First-principles data

[DFT-r2SCAN] rhombohedral MgLaAg₂ [R3̄m]: computed band gap = 0.0 eV
[DFT-r2SCAN] monoclinic MgCd₃Te₂SSe [Pm]: computed band gap = 1.5 eV